{"formula": "amorphous In-Zn-O with In:Zn = 5:1", "case": "In atom (bonded to 5 O at 2.06 to 2.30 Å) (the higher in coupling of 2 such), defect-free, quenched sample 5", "xc": "HSE06 on r²SCAN geometries", "remark": "such values missed their lab check, which had only other elements; a learned potential made the glass", "quadrupole coupling C_Q of ¹¹⁵In [MHz]": 227}